Relaxed structures from a DFT study of Ti on Ge's site at the 90° Shockley partial in Ge (Fd-3m)

They can include metastable forms and reference structures, such as a clean host or a free molecule. Learned potentials proposed many of the starting structures, and made any amorphous part.

The defect in the dipole's cell (Ge575Ti, charge +2), relaxed in r2SCAN:
576
Lattice="19.6666 -19.7399 -0.006 21.9507 19.7399 -0.0039 0 0 16.0607" pbc="T T T"
Ge 17.167 -13.57 0.037
Ge 24.099 -13.56 0.04
Ge 19.482 -12.747 0.032
Ge 26.369 -12.692 0.032
Ge 12.45 -10.291 0.026
Ge 10.135 -6.042 0.047
Ge 32.079 3.497 0.033
Ge 32.07 6.029 0.03
Ge 34.399 6.942 0.035
Ge 27.419 9.461 -0.003
Ge 29.757 10.292 0.027
Ge 15.831 12.713 0.015
Ge 22.717 12.747 0.034
Ge 18.102 13.574 0.028
Ge 25.029 13.566 0.045
Ge 21.931 -16.857 0.094
Ge 17.263 -16.035 0.073
Ge 7.804 -6.944 0.052
Ge 10.123 -3.52 0.071
Ge 33.166 -2.983 0.091
Ge 5.28 -2.87 0.112
Ge 39.553 -0.416 0.142
Ge 36.899 2.86 0.072
Ge 9.04 3.029 0.118
Ge 4.538 3.724 0.1
Ge 17.987 16.031 0.072
Ge 24.921 16.03 0.088
Ge 20.263 16.866 0.083
Ge 2.583 0.42 0.194
Ge 37.158 0.389 0.154
Ge 4.938 -0.409 0.266
Ge 32.689 -0.59 0.411
Ge 9.488 0.651 0.549
Ge 11.865 0.666 1.493
Ge 30.363 -0.654 1.556
Ge 16.452 -0.415 1.769
Ge 18.814 0.41 1.836
Ge 25.706 0.434 1.833
Ge 29.775 -10.226 1.942
Ge 32.089 -7.09 1.94
Ge 25.224 -6.992 1.949
Ge 20.658 -6.167 1.947
Ge 27.524 -6.189 1.927
Ge 27.586 -3.751 1.9
Ge 20.771 -3.701 1.912
Ge 13.732 -3.631 1.901
Ge 29.893 -3.034 1.885
Ge 16.134 -2.865 1.897
Ge 23.1 -2.861 1.907
Ge 23.368 -0.404 1.862
Ge 19.105 2.865 1.894
Ge 26.065 2.881 1.912
Ge 12.309 3.048 1.865
Ge 21.436 3.706 1.907
Ge 28.462 3.662 1.926
Ge 14.622 3.755 1.879
Ge 14.68 6.197 1.923
Ge 21.551 6.171 1.947
Ge 16.981 6.999 1.941
Ge 10.121 7.099 1.942
Ge 12.434 10.235 1.948
Ge 20.65 -13.566 2.046
Ge 15.986 -12.75 2.04
Ge 22.947 -12.739 2.04
Ge 15.964 -10.275 2.006
Ge 22.909 -10.279 1.996
Ge 18.293 -9.459 1.994
Ge 11.289 -9.425 2.036
Ge 25.202 -9.439 1.986
Ge 18.329 -6.99 1.955
Ge 11.305 -6.915 2.042
Ge 34.359 -6.238 2.026
Ge 13.663 -6.117 1.957
Ge 28.541 6.14 1.971
Ge 30.906 6.917 2.028
Ge 23.879 6.996 1.957
Ge 17.001 9.449 1.978
Ge 30.922 9.428 2.033
Ge 23.915 9.464 1.997
Ge 19.294 10.286 1.991
Ge 26.243 10.281 2.009
Ge 19.252 12.746 2.03
Ge 26.219 12.755 2.046
Ge 21.548 13.572 2.043
Ge 18.46 -16.853 2.087
Ge 20.758 -16.027 2.089
Ge 13.661 -13.591 2.052
Ge 6.593 -6.146 2.065
Ge 34.295 -3.805 2.077
Ge 6.512 -3.67 2.104
Ge 36.52 -2.883 2.092
Ge 8.831 -2.768 2.117
Ge 40.695 0.417 2.148
Ge 33.37 2.774 2.087
Ge 5.687 2.895 2.118
Ge 35.69 3.674 2.074
Ge 7.911 3.824 2.114
Ge 7.848 6.255 2.051
Ge 21.431 16.034 2.085
Ge 23.728 16.857 2.099
Ge 1.442 -0.419 2.18
Ge 36.135 -0.432 2.243
Ge 6.053 0.443 2.294
Ge 33.75 0.328 2.391
Ge 8.432 -0.326 2.485
Ge 12.931 -0.313 3.576
Ge 29.285 0.325 3.63
Ge 26.886 -0.413 3.779
Ge 15.33 0.424 3.753
Ge 28.631 -7.026 3.937
Ge 30.946 -6.321 3.935
Ge 30.95 -3.92 3.908
Ge 17.282 -3.698 3.913
Ge 24.221 -3.686 3.915
Ge 19.64 -2.876 3.915
Ge 26.537 -2.86 3.895
Ge 12.562 -2.763 3.9
Ge 19.924 -0.418 3.861
Ge 22.271 0.428 3.877
Ge 29.649 2.779 3.91
Ge 15.672 2.873 3.881
Ge 22.567 2.885 3.918
Ge 17.991 3.693 3.903
Ge 24.924 3.713 3.925
Ge 11.259 3.931 3.898
Ge 18.097 6.155 3.944
Ge 11.262 6.333 3.938
Ge 13.578 7.035 3.936
Ge 19.49 -12.74 4.048
Ge 26.369 -12.692 4.046
Ge 12.454 -10.282 4.043
Ge 19.457 -10.274 4.007
Ge 26.336 -10.256 3.998
Ge 14.792 -9.45 4.009
Ge 21.769 -9.449 3.998
Ge 28.628 -9.445 3.952
Ge 14.824 -6.965 3.971
Ge 21.803 -6.985 3.96
Ge 17.176 -6.167 3.957
Ge 24.113 -6.148 3.951
Ge 25.033 6.18 3.965
Ge 20.407 6.992 3.956
Ge 27.384 6.983 3.981
Ge 13.58 9.456 3.957
Ge 20.44 9.457 3.994
Ge 27.418 9.465 4.017
Ge 15.872 10.266 3.992
Ge 22.751 10.282 4.007
Ge 29.758 10.29 4.042
Ge 15.838 12.704 4.033
Ge 22.717 12.748 4.045
Ge 18.108 13.568 4.046
Ge 21.927 -16.856 4.105
Ge 17.284 -16.023 4.091
Ge 17.176 -13.559 4.054
Ge 24.099 -13.56 4.054
Ge 7.804 -6.945 4.066
Ge 10.135 -6.042 4.062
Ge 10.123 -3.519 4.086
Ge 33.173 -3.018 4.103
Ge 5.279 -2.869 4.123
Ge 36.923 2.881 4.096
Ge 9.04 3.028 4.133
Ge 32.088 3.534 4.06
Ge 4.536 3.724 4.113
Ge 32.076 6.054 4.05
Ge 34.408 6.954 4.052
Ge 25.029 13.567 4.058
Ge 18.003 16.024 4.093
Ge 24.921 16.031 4.099
Ge 20.276 16.865 4.105
Ge 39.616 -0.412 4.183
Ge 2.575 0.419 4.192
Ge 37.259 0.42 4.224
Ge 4.933 -0.409 4.27
Ge 32.725 -0.639 4.502
Ge 9.487 0.651 4.564
Ge 30.377 -0.653 5.548
Ge 11.863 0.666 5.509
Ge 16.448 -0.414 5.789
Ge 25.793 0.423 5.823
Ge 27.531 -6.182 5.939
Ge 20.78 -3.697 5.926
Ge 27.597 -3.741 5.906
Ge 13.731 -3.63 5.917
Ge 29.909 -3.032 5.894
Ge 16.132 -2.865 5.914
Ge 23.114 -2.856 5.919
Ge 23.424 -0.403 5.868
Ge 18.808 0.413 5.86
Ge 19.102 2.868 5.912
Ge 26.085 2.876 5.923
Ge 12.308 3.047 5.881
Ge 28.485 3.643 5.927
Ge 21.434 3.708 5.926
Ge 14.62 3.755 5.896
Ge 14.68 6.197 5.941
Ge 15.969 -10.269 6.021
Ge 22.914 -10.274 6.011
Ge 29.775 -10.224 5.957
Ge 18.298 -9.454 6.01
Ge 25.207 -9.434 6.001
Ge 32.089 -7.084 5.953
Ge 18.334 -6.986 5.97
Ge 25.23 -6.986 5.963
Ge 20.664 -6.162 5.962
Ge 34.365 -6.246 6.042
Ge 13.663 -6.115 5.973
Ge 28.551 6.128 5.981
Ge 21.548 6.173 5.964
Ge 30.91 6.924 6.049
Ge 16.983 6.992 5.955
Ge 23.877 6.999 5.975
Ge 10.12 7.101 5.957
Ge 17.007 9.439 5.992
Ge 23.913 9.467 6.013
Ge 12.433 10.24 5.963
Ge 19.298 10.281 6.006
Ge 26.241 10.284 6.027
Ge 19.261 12.74 6.046
Ge 18.475 -16.846 6.107
Ge 20.77 -16.02 6.106
Ge 13.669 -13.581 6.07
Ge 20.657 -13.56 6.062
Ge 15.994 -12.744 6.057
Ge 22.953 -12.734 6.055
Ge 11.291 -9.421 6.053
Ge 11.305 -6.912 6.058
Ge 6.591 -6.143 6.078
Ge 34.305 -3.812 6.096
Ge 6.509 -3.668 6.118
Ge 36.529 -2.885 6.108
Ge 8.829 -2.768 6.132
Ge 33.385 2.79 6.101
Ge 5.684 2.895 6.132
Ge 35.706 3.684 6.096
Ge 7.908 3.824 6.128
Ge 7.847 6.256 6.066
Ge 30.922 9.434 6.052
Ge 26.217 12.758 6.063
Ge 21.555 13.568 6.059
Ge 21.443 16.029 6.103
Ge 23.737 16.856 6.116
Ge 1.476 -0.417 6.199
Ge 40.751 0.428 6.176
Ge 36.174 -0.431 6.269
Ge 6.044 0.442 6.306
Ge 33.797 0.35 6.424
Ge 8.426 -0.326 6.498
Ge 12.926 -0.313 7.592
Ge 29.353 0.341 7.657
Ge 26.939 -0.416 7.805
Ge 15.323 0.424 7.768
Ge 30.964 -3.902 7.926
Ge 17.286 -3.696 7.927
Ge 24.231 -3.681 7.93
Ge 19.646 -2.873 7.928
Ge 26.553 -2.857 7.908
Ge 12.559 -2.763 7.915
Ge 19.945 -0.417 7.87
Ge 22.306 0.425 7.882
Ge 29.677 2.797 7.928
Ge 15.671 2.871 7.896
Ge 22.576 2.884 7.93
Ge 17.988 3.695 7.92
Ge 24.935 3.706 7.935
Ge 11.257 3.932 7.913
Ge 19.461 -10.271 8.023
Ge 26.34 -10.251 8.013
Ge 14.795 -9.447 8.025
Ge 21.773 -9.445 8.014
Ge 28.632 -9.439 7.966
Ge 14.826 -6.962 7.986
Ge 21.808 -6.981 7.975
Ge 28.637 -7.018 7.95
Ge 30.952 -6.309 7.952
Ge 17.178 -6.165 7.972
Ge 24.12 -6.144 7.966
Ge 18.096 6.157 7.963
Ge 25.037 6.175 7.977
Ge 11.261 6.334 7.953
Ge 13.576 7.04 7.953
Ge 20.406 6.993 7.973
Ge 27.389 6.973 7.992
Ge 13.577 9.463 7.975
Ge 20.44 9.457 8.012
Ge 27.419 9.46 8.03
Ge 15.877 10.253 8.003
Ge 22.751 10.283 8.024
Ge 15.85 12.686 8.039
Ge 21.931 -16.854 8.125
Ge 17.292 -16.017 8.109
Ge 17.183 -13.554 8.07
Ge 24.101 -13.557 8.07
Ge 19.495 -12.736 8.064
Ge 26.371 -12.688 8.062
Ge 12.457 -10.278 8.059
Ge 7.801 -6.94 8.08
Ge 10.133 -6.04 8.077
Ge 10.121 -3.518 8.101
Ge 33.195 -3.019 8.127
Ge 5.281 -2.869 8.141
Ge 36.936 2.883 8.117
Ge 9.038 3.029 8.148
Ge 32.113 3.537 8.087
Ge 4.539 3.726 8.13
Ge 32.085 6.058 8.068
Ge 34.414 6.959 8.07
Ge 29.755 10.298 8.055
Ge 22.718 12.748 8.064
Ge 18.116 13.562 8.059
Ge 25.03 13.568 8.075
Ge 18.011 16.017 8.107
Ge 24.923 16.032 8.119
Ge 20.284 16.863 8.118
Ge 39.651 -0.411 8.188
Ge 2.583 0.422 8.221
Ge 37.313 0.426 8.232
Ge 4.938 -0.409 8.293
Ge 32.878 -0.622 8.576
Ge 9.482 0.651 8.579
Ge 11.859 0.665 9.524
Ge 30.47 -0.65 9.593
Ge 16.45 -0.414 9.798
Ge 25.822 0.421 9.841
Ge 20.783 -3.695 9.94
Ge 27.6 -3.736 9.925
Ge 13.731 -3.629 9.931
Ge 29.917 -3.023 9.921
Ge 16.133 -2.864 9.927
Ge 23.119 -2.855 9.933
Ge 23.442 -0.404 9.885
Ge 18.81 0.412 9.863
Ge 19.104 2.867 9.924
Ge 26.094 2.876 9.937
Ge 12.306 3.047 9.896
Ge 28.494 3.638 9.946
Ge 21.436 3.708 9.936
Ge 14.619 3.754 9.91
Ge 15.969 -10.27 10.037
Ge 22.916 -10.272 10.027
Ge 29.775 -10.221 9.973
Ge 18.298 -9.454 10.025
Ge 25.21 -9.43 10.016
Ge 32.088 -7.07 9.975
Ge 18.335 -6.986 9.985
Ge 25.235 -6.982 9.979
Ge 34.379 -6.281 10.049
Ge 20.666 -6.162 9.977
Ge 27.538 -6.177 9.954
Ge 13.663 -6.115 9.988
Ge 28.553 6.127 9.997
Ge 14.68 6.195 9.954
Ge 21.55 6.173 9.977
Ge 16.981 6.996 9.974
Ge 23.878 6.997 9.986
Ge 10.121 7.103 9.973
Ge 17.005 9.445 10.014
Ge 23.914 9.465 10.027
Ge 12.429 10.249 9.983
Ge 19.297 10.283 10.023
Ge 26.243 10.282 10.04
Ge 18.472 -16.849 10.128
Ge 20.768 -16.022 10.125
Ge 13.67 -13.587 10.085
Ge 20.656 -13.561 10.079
Ge 15.994 -12.746 10.073
Ge 22.953 -12.732 10.072
Ge 11.291 -9.419 10.068
Ge 11.305 -6.91 10.073
Ge 6.592 -6.144 10.095
Ge 34.321 -3.864 10.098
Ge 6.51 -3.669 10.136
Ge 36.535 -2.893 10.115
Ge 8.829 -2.768 10.149
Ge 33.405 2.738 10.114
Ge 5.686 2.897 10.149
Ge 35.706 3.676 10.115
Ge 7.91 3.825 10.145
Ge 7.848 6.258 10.082
Ge 30.906 6.938 10.056
Ge 30.92 9.442 10.061
Ge 19.258 12.742 10.066
Ge 26.218 12.757 10.078
Ge 21.553 13.57 10.077
Ge 21.441 16.031 10.123
Ge 23.735 16.858 10.134
Ge 1.469 -0.416 10.224
Ge 40.739 0.424 10.208
Ge 36.242 -0.43 10.255
Ge 6.048 0.443 10.327
Ge 8.428 -0.326 10.517
Ge 33.911 0.301 10.573
Ge 12.928 -0.313 11.606
Ge 29.367 0.315 11.742
Ge 26.942 -0.439 11.836
Ge 15.327 0.424 11.781
Ge 17.284 -3.697 11.941
Ge 24.226 -3.685 11.946
Ge 19.643 -2.874 11.94
Ge 26.553 -2.878 11.936
Ge 12.56 -2.763 11.93
Ge 19.933 -0.417 11.876
Ge 22.287 0.427 11.88
Ge 29.686 2.791 11.948
Ge 15.671 2.871 11.91
Ge 22.573 2.884 11.94
Ge 17.99 3.694 11.933
Ge 24.932 3.709 11.944
Ge 11.258 3.932 11.928
Ge 19.457 -10.275 12.038
Ge 26.346 -10.241 12.029
Ge 14.793 -9.449 12.04
Ge 21.77 -9.449 12.029
Ge 28.641 -9.422 11.982
Ge 14.825 -6.964 12
Ge 21.806 -6.984 11.99
Ge 28.649 -6.993 11.97
Ge 30.966 -6.262 11.976
Ge 17.177 -6.166 11.987
Ge 24.119 -6.148 11.982
Ge 31.001 -3.832 11.966
Ge 18.097 6.156 11.977
Ge 25.036 6.177 11.99
Ge 11.262 6.334 11.968
Ge 13.578 7.036 11.965
Ge 20.407 6.993 11.987
Ge 27.387 6.977 12.005
Ge 13.58 9.457 11.986
Ge 20.44 9.457 12.028
Ge 27.419 9.462 12.043
Ge 15.873 10.263 12.027
Ge 22.751 10.282 12.038
Ge 21.933 -16.853 12.142
Ge 17.278 -16.028 12.127
Ge 17.175 -13.564 12.087
Ge 24.104 -13.553 12.086
Ge 19.489 -12.742 12.08
Ge 26.375 -12.681 12.077
Ge 12.456 -10.28 12.073
Ge 7.803 -6.943 12.098
Ge 10.134 -6.041 12.093
Ge 10.122 -3.519 12.117
Ge 33.281 -2.911 12.08
Ti 32.018 -0.72 12.057
Ge 36.923 2.857 12.133
Ge 32.112 3.563 12.073
Ge 4.541 3.729 12.146
Ge 32.076 6.073 12.067
Ge 34.408 6.957 12.081
Ge 29.757 10.293 12.073
Ge 15.841 12.699 12.075
Ge 22.717 12.748 12.08
Ge 18.11 13.568 12.078
Ge 25.03 13.567 12.09
Ge 18 16.022 12.128
Ge 24.922 16.031 12.135
Ge 20.275 16.863 12.137
Ge 5.28 -2.869 12.158
Ge 39.627 -0.413 12.226
Ge 2.582 0.422 12.241
Ge 9.039 3.029 12.164
Ge 4.936 -0.409 12.311
Ge 37.27 0.393 12.286
Ge 9.486 0.651 12.595
Ge 11.863 0.666 13.54
Ge 16.45 -0.414 13.813
Ge 25.769 0.426 13.84
Ge 13.731 -3.631 13.946
Ge 16.133 -2.865 13.941
Ge 23.108 -2.861 13.948
Ge 30.331 -0.577 13.927
Ge 23.406 -0.406 13.88
Ge 18.81 0.411 13.877
Ge 19.104 2.866 13.939
Ge 26.08 2.877 13.948
Ge 12.308 3.047 13.911
Ge 21.436 3.707 13.95
Ge 14.621 3.754 13.925
Ge 22.912 -10.277 14.042
Ge 29.775 -10.222 13.987
Ge 18.289 -9.465 14.04
Ge 25.205 -9.436 14.032
Ge 32.085 -7.082 13.984
Ge 18.329 -6.994 14
Ge 25.227 -6.989 13.997
Ge 20.659 -6.168 13.991
Ge 27.529 -6.186 13.979
Ge 13.663 -6.117 14.003
Ge 20.775 -3.701 13.953
Ge 27.595 -3.75 13.956
Ge 29.9 -3.005 13.97
Ge 28.48 3.642 13.956
Ge 28.55 6.128 14.006
Ge 14.681 6.195 13.969
Ge 21.55 6.172 13.992
Ge 16.982 6.995 13.989
Ge 23.878 6.997 14.001
Ge 10.12 7.102 13.986
Ge 17.005 9.443 14.03
Ge 23.914 9.466 14.042
Ge 12.431 10.241 13.988
Ge 19.296 10.284 14.039
Ge 18.469 -16.852 14.142
Ge 20.765 -16.024 14.14
Ge 13.643 -13.62 14.096
Ge 20.654 -13.564 14.093
Ge 15.972 -12.766 14.085
Ge 22.95 -12.736 14.086
Ge 15.958 -10.285 14.051
Ge 11.29 -9.423 14.082
Ge 11.305 -6.913 14.088
Ge 34.35 -6.226 14.067
Ge 6.592 -6.145 14.111
Ge 34.287 -3.789 14.122
Ge 36.514 -2.864 14.125
Ge 33.42 0.177 14.119
Ge 33.32 2.704 14.094
Ge 35.651 3.631 14.116
Ge 7.848 6.257 14.096
Ge 30.909 6.922 14.076
Ge 30.921 9.432 14.081
Ge 26.243 10.282 14.055
Ge 19.256 12.744 14.082
Ge 26.218 12.757 14.093
Ge 21.552 13.569 14.092
Ge 21.437 16.029 14.136
Ge 23.732 16.856 14.149
Ge 6.511 -3.669 14.152
Ge 8.83 -2.768 14.164
Ge 1.466 -0.418 14.243
Ge 35.966 -0.438 14.223
Ge 40.735 0.422 14.226
Ge 5.686 2.896 14.165
Ge 7.91 3.824 14.16
Ge 6.049 0.442 14.342
Ge 8.43 -0.326 14.532
Ge 12.931 -0.313 15.621
Ge 15.33 0.423 15.797
Ge 29.111 0.361 15.819
Ge 12.562 -2.763 15.945
Ge 19.932 -0.419 15.891
Ge 26.777 -0.422 15.873
Ge 22.285 0.426 15.899
Ge 15.673 2.871 15.925
Ge 17.991 3.693 15.949
Ge 11.259 3.932 15.943
Ge 26.336 -10.257 16.044
Ge 21.764 -9.455 16.043
Ge 28.628 -9.447 15.998
Ge 14.822 -6.969 16.015
Ge 21.797 -6.991 16.005
Ge 28.631 -7.028 15.987
Ge 30.946 -6.326 15.985
Ge 17.174 -6.169 16.002
Ge 24.106 -6.155 15.998
Ge 30.959 -3.926 15.973
Ge 17.282 -3.699 15.956
Ge 24.208 -3.695 15.964
Ge 19.641 -2.877 15.957
Ge 26.522 -2.877 15.951
Ge 29.617 2.793 15.978
Ge 22.57 2.883 15.956
Ge 24.927 3.709 15.961
Ge 18.097 6.156 15.993
Ge 25.035 6.177 16.005
Ge 11.262 6.334 15.982
Ge 13.578 7.038 15.979
Ge 20.407 6.992 16.003
Ge 27.387 6.976 16.019
Ge 13.578 9.46 15.999
Ge 20.44 9.457 16.043
Ge 15.868 10.273 16.034
Ge 19.452 -10.281 16.053
Ge 14.788 -9.455 16.054
Ge 22.751 10.282 16.054
